Simulation summary

Task: estimate the r2SCAN meta-GGA result for an O atom (bonded to 1 In, 1 Ga and 2 Zn at 1.84 to 2.28 Å) in amorphous oxide with a metal composition of In:Ga:Zn = 4:2:3 (sample 1, generated by quenching, no defect introduced) (remark: such values missed their lab check; a learned potential made the glass).
Answer: oxygen-17 quadrupolar coupling C_Q 4.19 MHz and η_Q 0.48